1. Ta3Nb (space group Fm-3m), (1 1 0)-oriented surface: DFT-r2SCAN (remark: on (110), with the saddle 0.55 eV below the gas) DFT-r2SCAN reaction barrier for H2O dissociation starting from the free molecule and clean surface 0.00 eV
2. Sc3SbTe2 (space group Cmcm): r2SCAN+rVV10 ρ 5.55 g/cm³, E_compound − E_competing phases -6 meV atom⁻¹, cohesive energy (E_coh) 4.73 eV/atom, N(EF) 0.49 per eV per atom